DFT results

Within transition-state theory on r²SCAN+rVV10, bis(ethylcyclopentadienyl)ruthenium adsorbed on a full inhibitor layer of phenylphosphonic acid (bound by PhPO3H2 → PC6H6O3* + ½ H2; 1.9 per nm²) on pristine Ru(0001) (cell footprint 1.57 nm²) (remark: not checked against measurements; with estimated vibrations) is found to have an Arrhenius activation energy of molecular desorption at 250 °C of 1.13 eV, a log10 of the frequency factor for molecular desorption in s⁻¹ at 250 °C of 18.2, a log10 of the first-order rate constant for molecular desorption in s⁻¹ at 150 °C of 4.7, a log10 of the first-order rate constant for molecular desorption in s⁻¹ at 250 °C of 7.3 and a log10 of the first-order rate constant for molecular desorption in s⁻¹ at 350 °C of 9.1.
Mo(CO)6 adsorbed on a full inhibitor layer of butyltrihydroxysilane (bound by Si(nBu)(OH)3 → SiC4H11O3* + ½ H2; 5.6 per nm²), less one molecule per cell, on bare TiN(100) (1.78 nm² cell) was studied in transition-state theory on rev-vdW-DF2//r²SCAN+rVV10 (remark: not checked against measurements; its electronic state is in doubt; with estimated vibrations), where its Arrhenius activation energy of molecular desorption at 250 °C equals 0.39 eV, its log10 of the first-order rate constant for molecular desorption in s⁻¹ at 150 °C equals 11.7 and its log10 of the first-order rate constant for molecular desorption in s⁻¹ at 250 °C equals 12.6.
Within transition-state theory on r²SCAN+rVV10, bis(1-dimethylamino-2-propoxo)copper adsorbed on a full inhibitor layer of (dimethylamino)trimethylsilane (bound by SiMe3(NMe2) + H* → SiC3H9* + C2H7N; 0.7 per nm²) on methylated amorphous SiO2 (a model of SiOCH), with 2.8 Si-CH3 and 1.4 OH per nm² (1.45 nm² cell) (remark: not checked against measurements; one patch of a glass that a learned potential made; the slab may have a lower form; with estimated vibrations) is found to have an Arrhenius activation energy of molecular desorption at 250 °C of 0.77 eV, a log10 of the frequency factor for molecular desorption in s⁻¹ at 250 °C of 19.0, a log10 of the first-order rate constant for molecular desorption in s⁻¹ at 150 °C of 9.9, a log10 of the first-order rate constant for molecular desorption in s⁻¹ at 250 °C of 11.6 and a log10 of the first-order rate constant for molecular desorption in s⁻¹ at 350 °C of 12.8.
Within transition-state theory on r²SCAN+rVV10, tris(cyclopentadienyl)lanthanum adsorbed on a full inhibitor layer of aniline (bound by aniline + OH* → C6H6N* + H2O; 4.2 per nm²), less one molecule per cell, on amorphous HfO2 with 6.7 OH/nm² (cell footprint 1.19 nm²) (remark: not checked against measurements; one patch of a glass that a learned potential made; with estimated vibrations) is found to have an Arrhenius activation energy of molecular desorption at 250 °C of 1.11 eV, a log10 of the frequency factor for molecular desorption in s⁻¹ at 250 °C of 19.7, a log10 of the first-order rate constant for molecular desorption in s⁻¹ at 150 °C of 6.5, a log10 of the first-order rate constant for molecular desorption in s⁻¹ at 250 °C of 9.0 and a log10 of the first-order rate constant for molecular desorption in s⁻¹ at 350 °C of 10.7.
Within transition-state theory on optB88-vdW//r²SCAN+rVV10, bis(ethylcyclopentadienyl)ruthenium adsorbed on a full inhibitor layer of aniline (bound by aniline → C6H6N* + H*; 2.7 per nm²) on bare amorphous Al2O3 surface (cell footprint 1.11 nm²) (remark: not checked against measurements; one patch of a glass that a learned potential made; with estimated vibrations) is found to have an Arrhenius activation energy of molecular desorption at 250 °C of 1.54 eV, a log10 of the first-order rate constant for molecular desorption in s⁻¹ at 150 °C of -0.1, a log10 of the first-order rate constant for molecular desorption in s⁻¹ at 250 °C of 3.4 and a log10 of the first-order rate constant for molecular desorption in s⁻¹ at 350 °C of 5.8.
Within transition-state theory on r²SCAN+rVV10, MoO2Cl2 adsorbed on a full inhibitor layer of aniline (bound by aniline → C6H6N* + ½ H2; 2.7 per nm²) on pristine W(110) (cell footprint 1.48 nm²) (remark: not checked against measurements; with estimated vibrations) is found to have an Arrhenius activation energy of molecular desorption at 400 °C of 2.85 eV, a log10 of the frequency factor for molecular desorption in s⁻¹ at 400 °C of 18.0, a log10 of the first-order rate constant for molecular desorption in s⁻¹ at 250 °C of -9.5, a log10 of the first-order rate constant for molecular desorption in s⁻¹ at 400 °C of -3.3 and a log10 of the first-order rate constant for molecular desorption in s⁻¹ at 550 °C of 0.5.
Within transition-state theory on optB88-vdW//r²SCAN+rVV10, MoCl5 adsorbed on a full inhibitor layer of ethanol (bound by EtOH → C2H5O* + ½ H2; 5.4 per nm²), less one molecule per cell, on pristine Co(0001) (cell footprint 1.47 nm²) (remark: not checked against measurements; the reference layer relaxed to a lower form; with estimated vibrations) is found to have an Arrhenius activation energy of molecular desorption at 400 °C of 2.95 eV, a log10 of the first-order rate constant for molecular desorption in s⁻¹ at 250 °C of -10.5, a log10 of the first-order rate constant for molecular desorption in s⁻¹ at 400 °C of -4.2 and a log10 of the first-order rate constant for molecular desorption in s⁻¹ at 550 °C of -0.2.
MoCl5 adsorbed on hydroxylated rutile SnO2(110) surface, terminal OH density 4.7 nm⁻² and bridging OH density 4.7 nm⁻² (cell footprint 1.29 nm²) was studied in transition-state theory on HSE06-D3(BJ)//r²SCAN+rVV10 (remark: not checked against measurements; includes a surface proton's move; sensitive to the slab's thickness), where its Arrhenius activation energy of molecular desorption at 250 °C equals 2.23 eV, its log10 of the first-order rate constant for molecular desorption in s⁻¹ at 150 °C equals -8.7, its log10 of the first-order rate constant for molecular desorption in s⁻¹ at 250 °C equals -3.6, its log10 of the first-order rate constant for molecular desorption in s⁻¹ at 350 °C equals -0.1 and its log10 of the first-order rate constant for molecular desorption in s⁻¹ at 450 °C equals 2.4.
Tricarbonyl(trimethylenemethane)ruthenium adsorbed on β-Si3N4(0001) with 6.0 Si-H and 6.0 NH per nm² (1.50 nm² cell) was studied in transition-state theory on HSE06-D3(BJ)//r²SCAN+rVV10 (remark: not checked against measurements), where its Arrhenius activation energy of molecular desorption at 250 °C equals 0.52 eV, its log10 of the first-order rate constant for molecular desorption in s⁻¹ at 150 °C equals 10.8, its log10 of the first-order rate constant for molecular desorption in s⁻¹ at 250 °C equals 12.0 and its log10 of the first-order rate constant for molecular desorption in s⁻¹ at 350 °C equals 12.8.
Dichlorodimethylsilane adsorbed on pristine Cu(111) (cell footprint 0.88 nm²) was studied in transition-state theory on r²SCAN+rVV10, where its Arrhenius activation energy of molecular desorption at 250 °C equals 0.44 eV, its log10 of the frequency factor for molecular desorption in s⁻¹ at 250 °C equals 15.9, its log10 of the first-order rate constant for molecular desorption in s⁻¹ at 150 °C equals 10.6, its log10 of the first-order rate constant for molecular desorption in s⁻¹ at 250 °C equals 11.6, its log10 of the first-order rate constant for molecular desorption in s⁻¹ at 350 °C equals 12.3 and its log10 of the first-order rate constant for molecular desorption in s⁻¹ at 450 °C equals 12.7.
Dicarbonyl(methylcyclopentadienyl)(nitrosyl)molybdenum adsorbed on amorphous Ta2O5 with 4.7 OH per nm² (1.27 nm² cell) was studied in transition-state theory on ωB97M-V//r²SCAN+rVV10 (remark: not checked against measurements; one patch of a glass that a learned potential made; the slab has a lower form), where its Arrhenius activation energy of molecular desorption at 250 °C equals 1.38 eV, its log10 of the first-order rate constant for molecular desorption in s⁻¹ at 150 °C equals 2.5, its log10 of the first-order rate constant for molecular desorption in s⁻¹ at 250 °C equals 5.7, its log10 of the first-order rate constant for molecular desorption in s⁻¹ at 350 °C equals 7.8 and its log10 of the first-order rate constant for molecular desorption in s⁻¹ at 450 °C equals 9.3.
Within transition-state theory on rev-vdW-DF2//r²SCAN+rVV10, MoO2Cl2 adsorbed on θ-phase TaN(0001) capped by one monolayer of NH in the next N positions (cell footprint 0.89 nm²) (remark: not checked against measurements; crowded by its periodic images; its electronic state is in doubt; the adsorbed molecule is an ion) is found to have an Arrhenius activation energy of molecular desorption at 250 °C of 0.57 eV, a log10 of the first-order rate constant for molecular desorption in s⁻¹ at 150 °C of 9.2, a log10 of the first-order rate constant for molecular desorption in s⁻¹ at 250 °C of 10.5, a log10 of the first-order rate constant for molecular desorption in s⁻¹ at 350 °C of 11.4 and a log10 of the first-order rate constant for molecular desorption in s⁻¹ at 450 °C of 12.0.
MoO2Cl2 adsorbed on a full inhibitor layer of butanethiol (bound by BuSH → C4H9S* + ½ H2; 5.0 per nm²), less one molecule per cell, on Mo(110)-(2×1)-O (0.5 ML, threefold hollow sites) (cell footprint 1.82 nm²) was studied in transition-state theory on optB88-vdW//r²SCAN+rVV10 (remark: not checked against measurements; the reference layer relaxed to a lower form; with estimated vibrations), where its Arrhenius activation energy of molecular desorption at 400 °C equals 0.60 eV, its log10 of the first-order rate constant for molecular desorption in s⁻¹ at 250 °C equals 10.7, its log10 of the first-order rate constant for molecular desorption in s⁻¹ at 400 °C equals 12.0 and its log10 of the first-order rate constant for molecular desorption in s⁻¹ at 550 °C equals 12.8.
Within transition-state theory on rev-vdW-DF2//r²SCAN+rVV10, bis(ethylcyclopentadienyl)ruthenium adsorbed on a full inhibitor layer of acetylacetone (enol) (bound by Hacac + OH* → C5H7O2* + H2O; 2.5 per nm²), less one molecule per cell, on model ruthenium native oxide, disordered RuO2 on Ru(0001), OH density 3.8 per nm² (cell footprint 1.57 nm²) (remark: not checked against measurements; its electronic state is in doubt; one patch of a glass that a learned potential made; with estimated vibrations) is found to have an Arrhenius activation energy of molecular desorption at 250 °C of 1.00 eV, a log10 of the first-order rate constant for molecular desorption in s⁻¹ at 150 °C of 6.4, a log10 of the first-order rate constant for molecular desorption in s⁻¹ at 250 °C of 8.6 and a log10 of the first-order rate constant for molecular desorption in s⁻¹ at 350 °C of 10.2.
Within transition-state theory on optB88-vdW//r²SCAN+rVV10, bis(ethylcyclopentadienyl)ruthenium adsorbed on a full inhibitor layer of aniline (bound by aniline → C6H6N* + ½ H2; 2.4 per nm²), less one molecule per cell, on pristine Ta(110) (cell footprint 1.23 nm²) (remark: not checked against measurements; with estimated vibrations) is found to have an Arrhenius activation energy of molecular desorption at 250 °C of 2.31 eV, a log10 of the first-order rate constant for molecular desorption in s⁻¹ at 150 °C of -9.5, a log10 of the first-order rate constant for molecular desorption in s⁻¹ at 250 °C of -4.2 and a log10 of the first-order rate constant for molecular desorption in s⁻¹ at 350 °C of -0.7.
Within transition-state theory on r²SCAN+rVV10, H2 adsorbed on Cu2O(100) with 5.6 bridging OH per nm² (a model of copper's native oxide), carrying the product of O-H* + WF6 → O-WF5* + HF (cell footprint 1.43 nm²) (remark: not checked against measurements) is found to have an Arrhenius activation energy of molecular desorption at 250 °C of 0.01 eV, a log10 of the frequency factor for molecular desorption in s⁻¹ at 250 °C of 13.0, a log10 of the first-order rate constant for molecular desorption in s⁻¹ at 150 °C of 12.9, a log10 of the first-order rate constant for molecular desorption in s⁻¹ at 250 °C of 12.9, a log10 of the first-order rate constant for molecular desorption in s⁻¹ at 350 °C of 12.9 and a log10 of the first-order rate constant for molecular desorption in s⁻¹ at 450 °C of 12.9.